Crystal, Symmetry, Method, Remark, Result
rhombohedral AlCrIn2O6, R3, DFT-PBEsol, -, shear modulus (Hill average) 92.17 GPa; Young's modulus (Hill average) 237.2 GPa; elastic constant C11 354.1 GPa; elastic constant C12 160.1 GPa
hexagonal Fe6Ge6Mn, P6/mmm, DFT (r2SCAN), doubtful, shear modulus (Hill average) 73.20 GPa; Young's modulus (Hill average) 183.9 GPa; elastic constant C11 252.6 GPa; elastic constant C12 85.54 GPa; elastic constant C13 47.56 GPa; elastic constant C33 265.7 GPa
orthorhombic AlGaGeO5, Cmc21, MACE-MPA-0+D3(BJ) (machine-learned potential), -, shear modulus (Hill average) 85.06 GPa; Young's modulus (Hill average) 221.7 GPa; highest zone-centre vibration of the computed cell 853.9 cm⁻¹; energy of mixing from Ga2GeO5 and Al2GeO5 in the Cmcm structure 5.029 meV/atom; Poisson's ratio (Hill average) 0.303; longitudinal speed of sound in a polycrystal 7.794 km/s
KLiTlSb, R3m, DFT-PBEsol, -, shear modulus (Hill average) 9.12 GPa; Young's modulus (Hill average) 23.45 GPa; elastic constant C11 39.48 GPa; elastic constant C12 14.78 GPa; elastic constant C13 11.35 GPa
monoclinic Al3Ti2Zr3, C2, EAM (force field), -, shear modulus (Hill average) 16.33 GPa; Young's modulus (Hill average) 46.05 GPa; highest zone-centre vibration of the computed cell 253.1 cm⁻¹; energy of mixing from Ti5Al3 and Zr5Al3 in the Fmmm structure -29.64 meV/atom; Poisson's ratio (Hill average) 0.410; longitudinal speed of sound in a polycrystal 4.792 km/s
triclinic Ag3AuHg4S4, P-1, MACE-MPA-0 (machine-learned potential), -, shear modulus (Hill average) 4.92 GPa; Young's modulus (Hill average) 13.53 GPa; highest zone-centre vibration of the computed cell 323.0 cm⁻¹; Poisson's ratio (Hill average) 0.376; longitudinal speed of sound in a polycrystal 1.799 km/s; transverse speed of sound in a polycrystal 0.802 km/s
hexagonal AgCo3Ni2, P-6m2, EAM (force field), -, shear modulus (Hill average) 46.88 GPa; Young's modulus (Hill average) 126.5 GPa; elastic constant C11 209.6 GPa; elastic constant C12 121.3 GPa; elastic constant C13 89.22 GPa; elastic constant C33 243.9 GPa
rhombohedral Hf4N7TiV2, R3m, PET-OMat-S (machine-learned potential), not the ground state, shear modulus (Hill average) 140.3 GPa; Young's modulus (Hill average) 352.0 GPa; elastic constant C11 404.9 GPa; elastic constant C12 146.6 GPa; elastic constant C13 157.8 GPa; elastic constant C33 418.1 GPa
Rh6Al6SiGe2, R-3, PET-MAD-S 1.6 (machine-learned potential), -, shear modulus (Hill average) 71.99 GPa; Young's modulus (Hill average) 188.4 GPa; highest zone-centre vibration of the computed cell 365.8 cm⁻¹; energy of mixing from Rh2Al2Si and Rh2Al2Ge in the P-3m1 structure 1.270 meV/atom; Poisson's ratio (Hill average) 0.308; longitudinal speed of sound in a polycrystal 6.097 km/s
monoclinic Bi2O4Zn, C2/m, SevenNet-l3i5 (machine-learned potential), -, shear modulus (Hill average) 23.89 GPa; Young's modulus (Hill average) 61.44 GPa; Poisson's ratio (Hill average) 0.286; longitudinal speed of sound in a polycrystal 3.105 km/s; transverse speed of sound in a polycrystal 1.700 km/s; elastic Debye temperature 225.4 K
orthorhombic CaO3, Aea2, MACE-MPA-0 (machine-learned potential), -, shear modulus (Hill average) 30.29 GPa; Young's modulus (Hill average) 80.69 GPa; Poisson's ratio (Hill average) 0.332; longitudinal speed of sound in a polycrystal 6.425 km/s; transverse speed of sound in a polycrystal 3.223 km/s; elastic Debye temperature 463.3 K
monoclinic Pd2Pt3Te, C2/m, DFT (r2SCAN), -, shear modulus (Hill average) 31.55 GPa; Young's modulus (Hill average) 89.53 GPa; highest zone-centre vibration of the computed cell 193.2 cm⁻¹; Poisson's ratio (Hill average) 0.419; longitudinal speed of sound in a polycrystal 3.805 km/s; transverse speed of sound in a polycrystal 1.421 km/s
hexagonal GeTaTi, P-62m, MACE-MPA-0 (machine-learned potential), -, shear modulus (Hill average) 97.21 GPa; Young's modulus (Hill average) 250.1 GPa; elastic constant C11 314.8 GPa; elastic constant C12 140.2 GPa; elastic constant C13 144.2 GPa; elastic constant C33 274.4 GPa
monoclinic As3BiSe6, P21/m, PET-MAD-S 1.6 (machine-learned potential), -, shear modulus (Hill average) 7.12 GPa; Young's modulus (Hill average) 18.78 GPa; Poisson's ratio (Hill average) 0.319; longitudinal speed of sound in a polycrystal 2.206 km/s; transverse speed of sound in a polycrystal 1.138 km/s; elastic Debye temperature 125.8 K
rhombohedral Co3Fe3Ni2, R-3m, MACE-MPA-0 (machine-learned potential), -, shear modulus (Hill average) 45.03 GPa; Young's modulus (Hill average) 123.7 GPa; elastic constant C11 275.6 GPa; elastic constant C12 117.4 GPa; elastic constant C13 91.06 GPa; elastic constant C33 310.4 GPa
rhombohedral Au3GeSc4, R-3m, PET-MAD-S 1.6 (machine-learned potential), -, shear modulus (Hill average) 26.33 GPa; Young's modulus (Hill average) 72.13 GPa; elastic constant C11 147.7 GPa; elastic constant C12 77.70 GPa; elastic constant C13 65.14 GPa; elastic constant C33 125.0 GPa
rhombohedral CoLa2O12Sr2Te2, R-3, DFT (r2SCAN), -, shear modulus (Hill average) 55.21 GPa; Young's modulus (Hill average) 142.4 GPa; elastic constant C11 208.4 GPa; elastic constant C12 100.2 GPa; elastic constant C13 60.35 GPa; elastic constant C33 170.0 GPa
SrZrAs2O8, C2/m, PBE0-1/3, -, shear modulus (Hill average) 37.26 GPa; Young's modulus (Hill average) 91.49 GPa; Poisson's ratio (Hill average) 0.228; longitudinal speed of sound in a polycrystal 5.025 km/s; transverse speed of sound in a polycrystal 2.983 km/s; elastic Debye temperature 398.0 K
Sc2SbAsS6, Pm, PET-MAD-S 1.6+D3(BJ) (machine-learned potential), -, shear modulus (Hill average) 18.81 GPa; Young's modulus (Hill average) 47.74 GPa; highest zone-centre vibration of the computed cell 350.5 cm⁻¹; energy of mixing from ScSbS3 and ScAsS3 in the P21/m structure 4.084 meV/atom; Poisson's ratio (Hill average) 0.269
cubic AtH4N, P-43m, PET-MAD-S 1.6 (machine-learned potential), -, shear modulus (Hill average) 4.30 GPa; Young's modulus (Hill average) 11.53 GPa; elastic constant C11 17.10 GPa; elastic constant C12 9.72 GPa; elastic constant C44 4.75 GPa; Poisson's ratio (Hill average) 0.342
orthorhombic CoMoNi2Si5, Imm2, SevenNet-0 (machine-learned potential), -, shear modulus (Hill average) 37.64 GPa; Young's modulus (Hill average) 105.1 GPa; Poisson's ratio (Hill average) 0.397; longitudinal speed of sound in a polycrystal 6.226 km/s; transverse speed of sound in a polycrystal 2.575 km/s; elastic Debye temperature 365.1 K
cubic Ba6O8Zr, Fm-3m, DFT-PBEsol, -, shear modulus (Hill average) 41.94 GPa; Young's modulus (Hill average) 107.4 GPa; elastic constant C11 141.1 GPa; elastic constant C12 51.83 GPa; elastic constant C44 40.22 GPa; Poisson's ratio (Hill average) 0.281
tetragonal Fe2Hf4PdPtSb4, I-4, DFT (r2SCAN), -, shear modulus (Hill average) 73.68 GPa; Young's modulus (Hill average) 189.6 GPa; energy of mixing from Hf2FePtSb2 and Hf2FePdSb2 in the I-42d structure 0.236 meV/atom; Poisson's ratio (Hill average) 0.287; longitudinal speed of sound in a polycrystal 4.674 km/s; transverse speed of sound in a polycrystal 2.555 km/s
tetragonal CoPt5, P4/mmm, SevenNet-0 (machine-learned potential), -, shear modulus (Hill average) 56.93 GPa; Young's modulus (Hill average) 156.8 GPa; elastic constant C11 365.4 GPa; elastic constant C12 108.7 GPa; elastic constant C13 184.2 GPa; elastic constant C33 236.4 GPa